{"compound": "V1 W8(100) slab", "space_group": "#139", "system": "t_film = 18.8 Å", "method": "SOGGA", "WF [eV]": 4.25}